MgInAlTe4 (space group No. 82) by hybrid DFT (HSE06) -> calculated electronic band gap 2.17 eV